DFT results

| compound | symmetry | system | theory | net spin moment of the cell [μB] | largest spin moment on one atom [μB] |
|---|---|---|---|---|---|
| MnPt3O8 | - | Cr substituting for Pt (CrPt) in a sheet, sublattice concentration 1/9 | PBEsol | 11 | 2.606 |
| KAuCdS2 | P2/c | P substituting for S (PS), sublattice concentration 1/12 | r2SCAN+D3(BJ)-ATM | 1 | 0.324 |